## free-standing (100) slab of tetragonal (P42/nmc) Hf₀.₅Zr₀.₅O₂ with 8 cation layers, (hkl) relative to a 3.6 Å × 3.6 Å × 5.2 Å cell, planes alternately Hf and Zr, 3 O → 2 N, 1 times per face per 37 Å² cell
r²SCAN+rVV10 results
remark: not checked against measurements; it may have no barrier to the lower form; only metastable
relative change in interlayer spacing from the bulk value for cation layers 1 and 2 (layer 1 at the face with the higher vacuum level): -7.3 %
relative change in interlayer spacing from the bulk value for cation layers 2 and 3 (layer 1 at the face with the higher vacuum level): -5.2 %
relative change in interlayer spacing from the bulk value for cation layers 3 and 4 (layer 1 at the face with the higher vacuum level): 2.8 %
relative change in interlayer spacing from the bulk value for cation layers 4 and 5 (layer 1 at the face with the higher vacuum level): 1.3 %
relative change in interlayer spacing from the bulk value for cation layers 5 and 6 (layer 1 at the face with the higher vacuum level): -0.9 %
relative change in interlayer spacing from the bulk value for cation layers 6 and 7 (layer 1 at the face with the higher vacuum level): 8.1 %

## free-standing (111) slab of cubic (Fm-3m) HfO₂ with 5 cation layers, 2 O replaced by 2 F apiece on each surface per 44 Å² cell
r²SCAN+rVV10 results
remark: not checked against measurements; the film left that phase as it relaxed, and what it became depends on the search
bulk-referenced out-of-plane strain between cation planes 1 and 2 (labeled from the surface, two-face average): 7.5 %
bulk-referenced out-of-plane strain between cation planes 2 and 3 (labeled from the surface, two-face average): 7.3 %